Al3InP2Sb2 in Fmm2, No. 42 | DFT (PBEsol) | hole mass (harmonic mean over directions): 0.179 m_e | energy of mixing from In2PSb and Al2PSb in the P-4m2 structure: 0.903 meV/atom